Simulation summary

At the PBEsol level, monoclinic RuV₁₀ (C2/m) shows a bulk modulus B0 of 213 GPa.